Calculated properties

N on Si's site at the quadruple Shockley stacking fault (4,4) on (0001) in SiC in P63mc (4H polytype, Zhdanov numbers counted towards the Si face, charge +1, relative to its cubic site in the bulk on the polar fault's lower-energy side) was studied in HSE06 on r2SCAN geometries (VASP) (remark: not checked against measurements; uncertain by about 0.01 eV from the potential step across the fault), where its segregation energy E_seg (negative if favourable) in locally hexagonal stacking, 0.9 Å from the fault centre on the anion-face side equals 0.186 eV and its site energy at 1.6 Å from the fault center toward the cation face (cubic stacking) equals 0.106 eV.
Within HSE06 on r2SCAN geometries (VASP), nickel interstitial at a coherent twin boundary (CTB) lying on (111) in germanium (Ge) in No. 227 (q = 0, with respect to the lowest-energy site in the bulk) (remark: not checked against measurements) is found to have an E_site at d = 0.0 Å from the fault center (next to 6 Ge) of -0.118 eV.
Calcium on a gallium site at an antiphase domain boundary lying on (110) in gallium monoarsenide (GaAs) in No. 216 (after in-plane rigid-body translation from the ideal structure, charge state -1, relative to the same site in the bulk) was studied in PBEsol on rescaled r2SCAN geometries (VASP) (remark: not checked against measurements; the reference site may not be converged), where its site energy at 0.9 Å from the fault center with 1 Ga and 3 As neighbors equals 0.764 eV and its E_site at d = 3.0 Å from the fault center (next to 4 As) equals -0.241 eV.